Relaxed structures from a DFT study of these cases:
- La on Si's site with added H near the interface of nitrided SiO2 on the polar faces of 4H-SiC
- La on Si's site near the interface of nitrided SiO2 on the polar faces of 4H-SiC

They can include metastable forms and reference structures, such as a clean host or a free molecule. Learned potentials proposed many of the starting structures, and made any amorphous part.

A periodic cell (C83H4LaN13O62Si121, charge -2), relaxed in HSE06:
284
Lattice="11.0972 0 0 -0.4268 11.089 0 -0.4669 -0.38 26.8402" pbc="T T T"
C 7.98 0.715 0.539
C 2.018 2.075 0.722
C 3.276 7.304 0.694
C 0.194 7.96 0.68
C 10.119 2.953 0.804
C 6.323 6.537 0.754
N 4.992 1.391 0.925
C 1.203 5.074 0.868
N 8.361 8.801 0.89
N 5.391 9.58 0.873
N 2.437 10.263 0.946
N 10.532 10.984 0.899
N 7.08 3.625 0.967
N 4.18 4.3 0.978
N 9.235 5.841 1.005
Si 9.719 1.147 1.319
Si 5.012 7.871 1.302
Si 1.98 8.564 1.341
Si 10.033 9.302 1.306
Si 7.09 10.02 1.266
Si 1.564 0.336 1.373
Si 6.668 1.918 1.352
Si 3.748 2.604 1.377
Si 0.753 3.348 1.436
Si 8.76 4.154 1.436
Si 5.828 4.795 1.442
Si 2.932 5.532 1.437
Si 8.033 7.093 1.412
Si 4.125 10.772 1.377
Si -0.173 6.266 1.472
C 1.563 0.394 3.247
C 9.668 1.149 3.208
C 6.695 1.871 3.231
C 4.976 7.79 3.203
C 1.977 8.512 3.227
C 10.111 9.254 3.205
C 7.112 10.045 3.181
C 3.698 2.607 3.257
C 0.731 3.35 3.29
C 8.814 4.106 3.29
C 5.84 4.849 3.296
C 2.868 5.582 3.294
C -0.134 6.305 3.311
C 7.961 7.073 3.274
C 4.126 10.749 3.251
Si 8.821 10.502 3.847
Si 6.261 0.157 3.883
Si 3.27 0.884 3.899
Si 0.285 1.62 3.889
Si 8.389 2.371 3.885
Si 5.414 3.108 3.894
Si 2.439 3.847 3.916
Si 10.528 4.58 3.919
Si 7.54 5.346 3.924
Si 4.567 6.08 3.914
Si 1.575 6.803 3.915
Si 9.672 7.552 3.904
Si 6.682 8.314 3.867
Si 3.693 9.023 3.876
Si 0.707 9.755 3.88
C 8.816 10.495 5.737
C 6.258 0.155 5.771
C 3.271 0.889 5.777
C 0.281 1.624 5.764
C 8.388 2.373 5.761
C 5.419 3.116 5.763
C 2.43 3.853 5.784
C 10.524 4.591 5.781
C 7.537 5.343 5.793
C 4.562 6.081 5.791
C 1.57 6.807 5.792
C 9.666 7.548 5.772
C 6.675 8.297 5.763
C 3.692 9.021 5.77
C 0.709 9.754 5.763
Si 1.563 0.388 6.415
Si 9.664 1.133 6.377
Si 6.684 1.881 6.408
Si 3.719 2.618 6.395
Si 0.71 3.358 6.392
Si 8.812 4.102 6.402
Si 5.834 4.84 6.423
Si 2.858 5.579 6.421
Si -0.15 6.322 6.407
Si 7.96 7.066 6.419
Si 4.974 7.803 6.427
Si 1.987 8.532 6.43
Si 10.097 9.266 6.397
Si 7.11 10.013 6.406
Si 4.122 10.748 6.42
C 9.648 1.133 8.227
C 3.733 2.624 8.241
C 0.7 3.374 8.243
C 1.558 0.392 8.283
C 6.675 1.886 8.282
C 8.805 4.109 8.264
C 5.83 4.84 8.302
C 2.863 5.58 8.291
C -0.156 6.332 8.272
C 7.96 7.06 8.3
C 4.972 7.797 8.31
C 1.984 8.531 8.307
C 10.095 9.258 8.258
C 7.105 10.002 8.286
C 4.119 10.746 8.298
Si 10.077 2.851 8.845
Si 10.917 -0.1 8.903
Si 7.947 0.644 8.905
Si 4.966 1.383 8.933
Si 2.02 2.142 8.852
Si 7.114 3.607 8.931
Si 1.142 5.122 8.878
Si 9.25 5.822 8.928
Si 6.254 6.564 8.945
Si 0.273 8.049 8.943
Si 8.399 8.788 8.941
Si 4.126 4.333 8.951
Si 3.262 7.305 8.967
Si 5.393 9.519 8.959
Si 2.41 10.255 8.996
C 2.104 2.407 10.599
C 10.082 2.84 10.691
C 1.138 5.207 10.736
C 10.23 10.914 10.674
C 7.863 0.649 10.77
C 4.946 1.386 10.829
C 7.133 3.609 10.823
C 9.259 5.811 10.825
C 6.263 6.56 10.835
C 0.26 8.054 10.848
C 8.37 8.745 10.835
C 2.5 10.154 10.826
C 4.178 4.37 10.858
C 3.267 7.274 10.865
C 5.408 9.497 10.857
Si 0.726 3.454 11.101
Si 9.565 1.115 11.364
Si 6.646 1.885 11.432
Si 3.7 2.656 11.442
Si 8.874 4.066 11.433
Si 7.969 7.042 11.438
Si 10.067 9.284 11.445
Si 7.099 10.003 11.444
Si 5.873 4.846 11.468
Si 2.848 5.562 11.473
Si -0.142 6.331 11.484
Si 4.968 7.769 11.49
Si 1.98 8.53 11.491
Si 4.105 10.729 11.48
La 1.334 0.65 12.014
C 0.76 3.377 12.854
C 9.653 1.099 13.194
H 0.282 2.46 13.23
C 6.685 1.889 13.303
C 8.011 7.054 13.308
C 7.103 9.988 13.33
C 3.68 2.583 13.413
C 8.935 4.044 13.354
C 5.913 4.833 13.374
C 2.838 5.51 13.389
C -0.126 6.265 13.438
C 4.965 7.721 13.413
C 1.959 8.508 13.42
C 10.166 9.334 13.408
C 4.125 10.724 13.425
Si 8.473 2.31 13.86
Si 2.243 3.746 13.885
Si -0.331 4.392 13.919
Si 7.676 5.312 13.909
Si 8.82 10.562 13.886
Si 6.283 0.164 13.952
Si 5.444 3.123 13.977
Si 4.556 5.963 14.022
Si 9.697 7.596 13.962
Si 6.697 8.261 13.956
Si 3.681 8.977 13.964
Si 1.569 6.713 14.075
Si 3.379 0.889 14.272
Si 0.749 9.738 14.321
C 1.649 0.429 14.405
C 0.934 3.534 15.247
Si 0.514 1.52 15.443
H 6.711 8.254 15.438
O 8.469 2.18 15.514
O 7.916 5.423 15.538
O 8.605 10.673 15.545
O 3.486 8.847 15.597
N 6.432 0.423 15.704
O 4.551 5.676 15.674
N 9.514 7.714 15.696
O 3.864 1.046 15.834
N 5.513 3.157 15.75
N 1.63 6.669 15.883
N 0.75 9.231 15.996
Si 8.065 0.742 16.152
H 1.03 3.813 16.299
Si 2.164 8.276 16.343
Si 5.301 1.539 16.357
Si 8.973 6.258 16.418
Si 5.032 4.509 16.705
O 10.313 5.351 16.715
Si -0.624 8.635 16.798
Si 0.592 6.124 17.177
O 8.049 0.863 17.747
O 6.086 5.195 17.745
O 3.93 3.901 17.792
O 8.236 6.717 17.759
O -0.005 7.514 17.812
O 2.665 8.197 17.864
O 9.77 9.569 17.924
O 5.184 1.631 17.989
Si 6.881 6.348 18.524
O 1.144 5.529 18.625
Si 4.08 2.581 18.727
O 5.996 7.695 18.684
O 0.323 0.594 18.842
O 2.651 1.837 18.873
Si 7.675 0.394 19.227
Si 10.034 10.436 19.245
O 2.07 10.293 19.297
O 6.076 10.35 19.286
Si 2.512 8.744 19.351
Si 1.798 0.646 19.504
Si 5.575 8.858 19.72
O 9.037 -0.223 19.811
O 7.426 5.819 19.949
Si 0.68 6.314 20.005
O 3.99 8.773 20.005
O 7.42 1.725 20.113
O 10.139 6.19 20.14
O 1.472 7.752 20.114
O 4.57 2.857 20.241
O -0.365 9.795 20.605
Si 8.795 5.506 20.748
O 8.915 3.879 20.848
O 1.539 0.807 21.116
O 6.278 8.484 21.12
Si 7.908 2.696 21.315
O 1.168 5.606 21.397
Si 5.11 2.63 21.735
Si 0.255 10.695 21.819
O 6.541 3.376 21.88
O 5.415 1.086 22.144
O 8.563 6.099 22.227
O 7.689 10.395 22.186
O 8.627 1.838 22.489
Si 6.652 9.211 22.49
O 10.584 0.154 22.743
O 3.995 3.131 22.776
O 1.267 9.924 22.822
Si 9.018 0.353 23
Si 1.275 5.77 22.991
O 5.357 9.832 23.22
O 2.311 6.923 23.444
O 7.33 8.137 23.441
Si 5.302 0.244 23.521
Si 7.725 6.588 23.491
O 1.833 4.375 23.556
O 6.393 5.691 23.68
O -0.108 6.114 23.742
O 3.751 0.206 23.892
Si 3.184 3.67 24.049
Si 2.046 10.368 24.174
O 8.671 0.042 24.569
O 4.566 7.319 24.634
O 6.175 0.869 24.751
O 4.192 4.691 24.791
Si 5.282 5.877 24.827
O 8.632 6.532 24.806
Si 2.974 7.523 24.781
O 2.558 9.055 24.933
O 1.521 0.152 25.131
O 2.648 2.541 25.072
Si 10.12 6.055 25.105
O -0.049 2.177 25.218
O 8.278 2.38 25.347
Si 7.624 0.873 25.51
O 9.978 4.477 25.472
Si 1.424 1.668 25.696
Si 9.736 2.921 25.836
O 2.548 6.717 26.125
O -0.303 7.155 26.123
O 6.092 5.919 26.209
H 0.782 4.698 26.619

A periodic cell (C83H4LaN13O62Si121, charge -2), relaxed in HSE06:
284
Lattice="11.0972 0 0 -0.4268 11.089 0 -0.4669 -0.38 26.8402" pbc="T T T"
C 7.979 0.718 0.544
C 2.016 2.078 0.727
C 3.275 7.308 0.699
C 0.192 7.964 0.686
C 10.117 2.956 0.809
C 6.321 6.541 0.759
N 4.99 1.395 0.929
C 1.2 5.078 0.873
N 8.359 8.805 0.896
N 5.39 9.584 0.878
N 10.53 10.988 0.904
N 7.078 3.629 0.972
N 4.178 4.304 0.982
N 9.234 5.845 1.01
N 2.435 10.267 0.951
Si 9.717 1.15 1.324
Si 5.01 7.874 1.308
Si 1.978 8.568 1.346
Si 10.031 9.306 1.311
Si 7.088 10.024 1.272
Si 1.562 0.34 1.378
Si 6.666 1.922 1.356
Si 3.746 2.607 1.382
Si 0.751 3.352 1.441
Si 8.758 4.157 1.441
Si 5.826 4.798 1.447
Si 2.93 5.535 1.443
Si 8.031 7.096 1.418
Si 4.123 10.776 1.381
Si -0.175 6.269 1.478
C 9.665 1.153 3.214
C 6.693 1.875 3.236
C 4.974 7.794 3.208
C 1.975 8.516 3.233
C 10.109 9.257 3.211
C 7.111 10.049 3.187
C 1.561 0.398 3.252
C 3.695 2.611 3.262
C 0.728 3.354 3.295
C 8.811 4.11 3.295
C 5.838 4.853 3.301
C 2.865 5.586 3.299
C -0.136 6.309 3.317
C 7.96 7.077 3.28
C 4.124 10.752 3.255
Si 6.258 0.161 3.887
Si 3.268 0.888 3.903
Si 0.283 1.623 3.894
Si 8.387 2.375 3.89
Si 5.411 3.112 3.898
Si 2.437 3.851 3.921
Si 10.526 4.584 3.925
Si 7.538 5.35 3.929
Si 4.564 6.084 3.92
Si 1.573 6.807 3.921
Si 9.67 7.556 3.91
Si 6.68 8.317 3.872
Si 3.69 9.026 3.881
Si 0.705 9.759 3.886
Si 8.819 10.506 3.853
C 8.813 10.499 5.744
C 6.255 0.158 5.775
C 3.269 0.893 5.78
C 0.279 1.628 5.768
C 8.386 2.377 5.766
C 5.416 3.12 5.767
C 2.428 3.858 5.788
C 10.521 4.596 5.786
C 7.535 5.347 5.798
C 4.559 6.085 5.796
C 1.567 6.812 5.799
C 9.664 7.553 5.779
C 6.672 8.3 5.768
C 3.689 9.024 5.775
C 0.707 9.758 5.768
Si 1.56 0.393 6.42
Si 9.663 1.137 6.384
Si 6.681 1.886 6.41
Si 3.715 2.622 6.399
Si 0.708 3.363 6.397
Si 8.811 4.106 6.407
Si 5.831 4.844 6.428
Si 2.854 5.582 6.429
Si -0.152 6.326 6.416
Si 7.958 7.07 6.424
Si 4.971 7.806 6.432
Si 1.983 8.537 6.438
Si 10.096 9.27 6.404
Si 7.107 10.015 6.409
Si 4.118 10.752 6.424
C 9.646 1.138 8.236
C 3.729 2.628 8.245
C 0.698 3.378 8.245
C 1.556 0.398 8.286
C 6.671 1.891 8.283
C 8.803 4.113 8.269
C 5.827 4.844 8.306
C 2.857 5.583 8.299
C -0.158 6.334 8.281
C 7.958 7.064 8.307
C 4.967 7.8 8.315
C 1.979 8.537 8.316
C 10.094 9.263 8.267
C 7.1 10.004 8.29
C 4.114 10.75 8.301
Si 10.923 -0.095 8.908
Si 7.939 0.647 8.899
Si 4.96 1.386 8.932
Si 2.014 2.15 8.862
Si 10.082 2.862 8.851
Si 7.112 3.612 8.933
Si 1.137 5.119 8.895
Si 9.248 5.825 8.936
Si 8.398 8.792 8.946
Si 4.122 4.338 8.956
Si 6.251 6.569 8.95
Si 3.257 7.309 8.974
Si 0.271 8.05 8.954
Si 5.386 9.522 8.961
Si 2.403 10.263 9.006
C 2.101 2.413 10.605
C 10.081 2.847 10.698
C 1.133 5.202 10.747
C 10.241 10.922 10.684
C 7.848 0.648 10.769
C 4.941 1.388 10.825
C 7.129 3.612 10.826
C 9.256 5.812 10.833
C 6.261 6.566 10.84
C 8.371 8.751 10.841
C 2.486 10.173 10.839
C 4.177 4.378 10.86
C 3.26 7.283 10.871
C 0.256 8.055 10.861
C 5.4 9.5 10.86
Si 0.732 3.451 11.184
Si 9.55 1.123 11.294
Si 6.63 1.891 11.423
Si 3.697 2.661 11.439
Si 8.872 4.067 11.438
Si 7.969 7.044 11.443
Si 7.091 9.998 11.44
Si 5.869 4.851 11.471
Si 2.842 5.568 11.482
Si -0.14 6.324 11.501
Si 4.962 7.771 11.493
Si 1.973 8.543 11.502
Si 10.071 9.289 11.451
Si 4.095 10.735 11.482
La 1.323 0.704 12.065
C 0.772 3.262 12.911
C 9.543 1.079 13.162
C 6.655 1.885 13.298
C 8.014 7.056 13.313
C 7.091 9.988 13.33
C 3.691 2.583 13.403
C 8.931 4.035 13.36
C 5.916 4.837 13.377
C 2.852 5.519 13.389
C -0.125 6.236 13.449
C 4.965 7.727 13.418
C 1.95 8.514 13.433
C 10.164 9.336 13.423
C 4.119 10.724 13.43
H 10.496 1.488 13.543
Si 8.383 2.344 13.862
Si 2.242 3.738 13.852
Si -0.279 4.294 13.916
Si 7.681 5.313 13.914
Si 8.786 10.505 13.907
Si 6.266 0.161 13.958
Si 5.426 3.132 13.975
Si 4.556 5.968 14.024
Si 9.711 7.575 13.971
Si 6.693 8.253 13.959
Si 3.674 8.976 13.971
Si 1.568 6.7 14.081
Si 3.384 0.901 14.274
Si 0.75 9.75 14.35
C 1.647 0.449 14.459
C 1.067 3.587 15.318
H 6.715 8.262 15.442
Si 0.636 1.647 15.516
O 8.471 2.178 15.503
O 7.918 5.418 15.542
O 3.485 8.851 15.604
O 8.617 10.684 15.553
N 6.437 0.426 15.706
N 5.517 3.162 15.749
O 4.562 5.684 15.678
N 9.52 7.704 15.704
O 3.874 1.049 15.836
N 1.633 6.67 15.889
N 0.75 9.231 16.018
Si 8.066 0.747 16.158
H 1.23 3.949 16.341
Si 5.306 1.547 16.361
Si 8.982 6.244 16.424
Si 2.166 8.272 16.352
Si 5.034 4.514 16.707
O 10.317 5.336 16.726
Si -0.62 8.618 16.813
Si 0.6 6.105 17.18
O 8.053 0.873 17.75
O 3.933 3.902 17.793
O 6.088 5.193 17.751
O 8.243 6.707 17.763
O 0.002 7.497 17.822
O 2.672 8.196 17.871
O 9.765 9.552 17.935
O 5.192 1.636 17.992
Si 6.887 6.346 18.527
O 1.152 5.52 18.635
Si 4.084 2.583 18.73
O 6.007 7.697 18.683
O 0.336 0.577 18.832
O 2.658 1.832 18.871
Si 7.681 0.399 19.232
Si 10.039 10.429 19.248
O 2.085 10.29 19.314
O 6.085 10.351 19.286
Si 2.522 8.739 19.359
Si 1.806 0.641 19.506
Si 5.586 8.858 19.721
O 9.046 -0.213 19.811
O 7.428 5.82 19.955
Si 0.684 6.312 20.008
O 4.002 8.767 20.01
O 7.422 1.728 20.117
O 10.142 6.191 20.145
O 1.479 7.749 20.12
O 4.57 2.86 20.245
O -0.363 9.793 20.611
Si 8.799 5.509 20.753
O 8.917 3.882 20.854
O 1.535 0.811 21.115
O 6.291 8.486 21.12
Si 7.909 2.7 21.321
O 1.168 5.606 21.404
Si 5.11 2.634 21.739
Si 0.255 10.698 21.822
O 6.541 3.379 21.884
O 5.415 1.089 22.147
O 8.565 6.103 22.232
O 7.693 10.399 22.188
O 8.627 1.841 22.494
Si 6.657 9.214 22.491
O 10.586 0.158 22.747
O 3.996 3.135 22.78
O 1.27 9.93 22.825
Si 9.02 0.357 23.005
Si 1.275 5.773 22.997
O 5.359 9.834 23.217
O 2.311 6.926 23.449
O 7.332 8.142 23.445
Si 5.303 0.246 23.522
Si 7.726 6.592 23.496
O 1.834 4.378 23.563
O 6.393 5.696 23.685
O -0.108 6.117 23.748
O 3.753 0.208 23.896
Si 3.185 3.673 24.055
Si 2.047 10.372 24.178
O 8.672 0.044 24.574
O 4.566 7.323 24.638
O 6.176 0.869 24.753
O 4.193 4.694 24.796
Si 5.282 5.881 24.831
O 8.632 6.535 24.812
Si 2.974 7.526 24.785
O 2.557 9.059 24.938
O 1.522 0.156 25.134
O 2.649 2.544 25.077
Si 10.12 6.058 25.111
O -0.05 2.181 25.223
O 8.278 2.382 25.351
Si 7.624 0.875 25.514
O 9.977 4.48 25.477
Si 1.424 1.672 25.701
Si 9.736 2.924 25.841
O 2.547 6.72 26.13
O -0.304 7.159 26.129
O 6.092 5.924 26.215
H 0.779 4.702 26.625

A periodic cell (C83H4LaN13O62Si121, charge +2), relaxed in HSE06:
284
Lattice="11.0972 0 0 -0.4268 11.089 0 -0.4669 -0.38 26.8402" pbc="T T T"
C 7.977 0.706 0.547
C 2.013 2.063 0.73
C 3.273 7.296 0.696
C 0.191 7.952 0.684
C 10.116 2.945 0.809
C 6.324 6.526 0.757
N 4.99 1.381 0.938
C 1.201 5.063 0.875
N 8.359 8.793 0.902
N 5.39 9.572 0.883
N 10.529 10.975 0.912
N 7.078 3.614 0.982
N 4.178 4.288 0.992
N 9.232 5.831 1.022
N 2.435 10.254 0.959
Si 9.715 1.14 1.308
Si 6.667 1.907 1.345
Si 5.011 7.86 1.288
Si 1.976 8.555 1.334
Si 10.031 9.292 1.295
Si 7.088 10.014 1.254
Si 1.562 0.328 1.363
Si 3.744 2.593 1.367
Si 0.75 3.337 1.429
Si 8.759 4.143 1.429
Si 5.826 4.785 1.436
Si 2.932 5.522 1.429
Si 8.031 7.084 1.406
Si 4.123 10.763 1.367
Si -0.175 6.255 1.465
C 9.666 1.139 3.217
C 6.693 1.861 3.24
C 4.976 7.78 3.208
C 1.976 8.502 3.236
C 10.109 9.243 3.214
C 7.111 10.034 3.188
C 1.561 0.383 3.256
C 3.698 2.596 3.267
C 0.729 3.34 3.299
C 8.812 4.095 3.3
C 5.839 4.837 3.307
C 2.867 5.571 3.301
C -0.136 6.293 3.319
C 7.96 7.063 3.284
C 4.125 10.738 3.259
Si 8.818 10.491 3.832
Si 6.261 0.146 3.869
Si 3.27 0.873 3.884
Si 0.283 1.609 3.872
Si 8.386 2.361 3.873
Si 5.414 3.096 3.884
Si 2.438 3.837 3.902
Si 10.527 4.568 3.907
Si 7.539 5.336 3.913
Si 4.566 6.071 3.902
Si 1.573 6.791 3.9
Si 9.671 7.539 3.891
Si 6.68 8.305 3.855
Si 3.693 9.011 3.86
Si 0.705 9.744 3.865
C 8.813 10.484 5.744
C 6.26 0.144 5.779
C 3.272 0.878 5.787
C 0.279 1.614 5.772
C 8.386 2.363 5.77
C 5.423 3.102 5.777
C 2.431 3.842 5.792
C 10.523 4.579 5.79
C 7.537 5.331 5.801
C 4.561 6.07 5.8
C 1.568 6.793 5.797
C 9.665 7.531 5.779
C 6.675 8.288 5.773
C 3.692 9.009 5.775
C 0.707 9.741 5.772
Si 9.658 1.123 6.346
Si 1.562 0.377 6.376
Si 6.688 1.865 6.397
Si 3.723 2.609 6.368
Si 0.71 3.351 6.364
Si 8.811 4.092 6.385
Si 5.836 4.831 6.404
Si 2.857 5.57 6.402
Si -0.148 6.308 6.39
Si 7.957 7.054 6.4
Si 4.975 7.792 6.41
Si 1.988 8.515 6.403
Si 10.091 9.248 6.365
Si 7.108 10.003 6.391
Si 4.127 10.734 6.394
C 9.641 1.128 8.23
C 1.547 0.372 8.294
C 6.685 1.869 8.307
C 3.739 2.617 8.251
C 0.703 3.363 8.253
C 8.808 4.095 8.274
C 5.834 4.829 8.306
C 2.858 5.568 8.302
C -0.154 6.314 8.284
C 7.958 7.044 8.306
C 4.971 7.785 8.319
C 1.982 8.511 8.305
C 10.082 9.238 8.255
C 7.106 9.998 8.304
C 4.125 10.736 8.3
Si 10.883 -0.12 8.795
Si 2.021 2.127 8.759
Si 10.076 2.846 8.827
Si 7.96 0.633 8.912
Si 4.978 1.369 8.913
Si 7.114 3.598 8.918
Si 4.135 4.338 8.92
Si 1.142 5.106 8.873
Si 9.246 5.811 8.914
Si 6.253 6.553 8.933
Si 0.271 8.029 8.919
Si 8.384 8.765 8.92
Si 5.4 9.503 8.943
Si 2.429 10.222 8.939
Si 3.266 7.29 8.953
C 2.147 2.439 10.567
H 0.379 10.672 10.553
C 10.091 2.838 10.7
C 10.402 10.883 10.689
C 7.996 0.63 10.833
C 4.985 1.364 10.844
C 7.13 3.595 10.827
C 1.147 5.149 10.773
C 9.256 5.801 10.829
C 6.258 6.55 10.841
C 0.263 8.029 10.847
C 8.374 8.747 10.835
C 2.496 10.145 10.797
C 4.165 4.373 10.856
C 3.266 7.264 10.876
C 5.424 9.487 10.867
Si 0.679 3.426 11.171
Si 9.704 1.156 11.415
Si 6.707 1.872 11.442
Si 8.849 4.071 11.423
Si 7.963 7.033 11.437
Si 3.82 2.682 11.472
Si 5.881 4.841 11.478
Si 2.84 5.56 11.498
Si -0.15 6.309 11.482
Si 4.971 7.754 11.5
Si 1.976 8.501 11.479
Si 10.053 9.21 11.467
Si 7.117 9.992 11.463
Si 4.141 10.701 11.462
La 1.728 0.738 12.032
C 0.746 3.215 12.923
C 9.764 1.155 13.338
C 6.686 1.882 13.318
C 8.902 4.046 13.344
C 7.986 7.056 13.307
C 3.648 2.574 13.436
C 5.893 4.829 13.391
C 2.81 5.506 13.431
C -0.138 6.254 13.429
C 4.95 7.725 13.428
C 1.938 8.513 13.399
C 10.12 9.317 13.403
C 7.099 10.012 13.357
C 4.079 10.732 13.423
Si 8.413 2.354 13.918
Si 2.2 3.766 13.925
Si -0.393 4.412 13.883
Si 7.654 5.328 13.931
Si 6.262 0.171 13.984
Si 5.451 3.132 14.029
Si 9.659 7.568 13.984
Si 6.685 8.26 13.986
Si 3.658 8.967 13.975
Si 8.8 10.54 13.961
Si 4.544 5.963 14.067
Si 1.544 6.725 14.111
Si 0.253 1.911 14.204
C 1.53 0.448 14.337
Si 3.413 0.901 14.33
Si 0.678 9.658 14.268
C 0.689 3.463 15.246
O 7.944 5.425 15.537
H 6.705 8.259 15.464
O 8.475 2.178 15.55
O 3.449 8.897 15.592
O 8.622 10.732 15.593
N 6.388 0.436 15.718
O 4.533 5.664 15.695
N 9.498 7.741 15.692
N 5.468 3.141 15.776
O 3.791 1.017 15.883
N 1.605 6.72 15.887
N 0.726 9.303 15.953
Si 8.012 0.753 16.221
H 0.665 3.506 16.33
Si 5.249 1.535 16.424
Si 2.143 8.325 16.376
Si 8.968 6.282 16.453
O 10.328 5.397 16.714
Si 5.024 4.52 16.765
Si 10.439 8.693 16.802
Si 0.584 6.181 17.229
O 6.113 5.209 17.734
O 7.983 0.891 17.787
O 3.922 3.913 17.82
O 8.214 6.764 17.757
O -0.006 7.592 17.792
O 2.633 8.258 17.877
O 9.739 9.639 17.891
O 5.134 1.632 18.026
O 1.146 5.58 18.638
Si 6.877 6.369 18.563
O 5.975 7.7 18.698
O 0.329 0.608 18.789
Si 4.052 2.607 18.799
O 2.62 1.877 18.89
Si 7.647 0.409 19.299
O 2.073 10.331 19.308
O 6.066 10.352 19.308
Si 10.032 10.471 19.252
Si 2.498 8.78 19.396
Si 1.777 0.674 19.527
O 9.039 -0.189 19.81
Si 5.567 8.859 19.759
O 7.446 5.818 19.952
O 3.979 8.78 20.018
O 7.404 1.751 20.147
O 10.147 6.193 20.143
Si 0.685 6.322 20.066
O 1.454 7.773 20.121
O 4.573 2.886 20.28
O -0.357 9.815 20.58
Si 8.806 5.513 20.783
O 8.919 3.89 20.874
O 1.488 0.836 21.12
O 6.275 8.474 21.142
Si 7.908 2.716 21.362
O 1.189 5.604 21.424
Si 5.115 2.649 21.786
Si 0.24 10.699 21.832
O 6.542 3.4 21.917
O 5.417 1.099 22.163
O 8.564 6.132 22.24
O 7.655 10.417 22.174
O 8.632 1.844 22.514
Si 6.641 9.219 22.513
O 10.561 0.125 22.75
O 3.987 3.142 22.806
O 1.271 9.931 22.81
Si 9 0.347 23.01
Si 1.285 5.767 23.027
O 5.336 9.832 23.226
Si 5.287 0.246 23.534
Si 7.721 6.61 23.511
O 2.33 6.918 23.458
O 7.339 8.163 23.466
O 1.824 4.371 23.598
O 6.386 5.714 23.685
O -0.108 6.122 23.75
O 3.735 0.215 23.896
Si 3.183 3.675 24.086
Si 2.039 10.367 24.175
O 8.653 0.029 24.576
O 4.572 7.33 24.695
O 6.156 0.865 24.772
O 4.191 4.698 24.823
Si 5.285 5.881 24.841
O 8.627 6.534 24.825
Si 2.977 7.528 24.796
O 2.547 9.057 24.943
O 1.509 0.144 25.138
O 2.654 2.54 25.108
Si 10.116 6.054 25.107
O -0.053 2.174 25.226
O 8.269 2.374 25.361
Si 7.611 0.87 25.507
O 9.976 4.478 25.489
Si 1.42 1.661 25.692
Si 9.731 2.919 25.829
O 2.525 6.718 26.137
O -0.304 7.146 26.137
O 6.111 5.897 26.223
H 0.776 4.686 26.626
